Computed values

Compound	Space group	Functional	Elastic constant C44 [GPa]
LuInGa2O6	P-3m1	SevenNet-l3i5 (machine-learned potential)	94.55
ordered Ba0.5Sr0.5Cd5	P6/mmm	PET-OMAD-S (machine-learned potential)	24.67